DFT results

* HfZrCO (R3m), (11-20) surface, 9.7 Å film: DFT (r2SCAN) (remark: doubtful: it includes the strain energy of another functional's geometry) surface energy 2.7 J/m2
* hcp Ag (P63/mmc), (10-10) surface, 4.9 Å film: SevenNet-l3i5 (machine-learned potential) surface energy 0.7 J/m2; vs observed: Ag (Fm-3m): mean surface energy = 1.12 J/m² (at the melting point)